crystal  symmetry  case  functional  volume strain ε_V under 1.4% applied shear strain [%]  volume strain ε_V under 3.5% applied shear strain [%]  volume strain ε_V under 7% applied shear strain [%]  volume strain ε_V under 10.5% applied shear strain [%]  volume strain ε_V under 14% applied shear strain [%]  volume strain ε_V under 17.5% applied shear strain [%]
cobalt aluminide  Pm-3m, no. 221  (112)[-1-11] shear loading, all other σ_ij = 0  r2SCAN meta-GGA  0.0  0.1  0.3  0.6  1.0  1.3